First-principles data

Within DD-RSH-CAM with spin-orbit coupling, Cd1 Ge2 Na2 S6 (Cc) (structure relaxed at the r²SCAN level) is found to have a theoretical energy gap of 4.3 eV.